Simulation summary

Task: estimate the r2SCAN on r2SCAN+rVV10 geometries result for a surface Al atom (bonded to 3 O, and to C of the adsorbate; 0.3 Å above the adsorbate-free surface's top heavy atom) beside intact adsorbed Pt(MeCp)Me3 on clean α-Al2O3(0001) surface (adsorbate coverage of 0.73 per nm²).
Answer: Bader atomic charge q(Al) in the electronic ground state 2.45 e and Bader atomic charge q(Al) in the core-hole final state, hole charge counted 2.81 e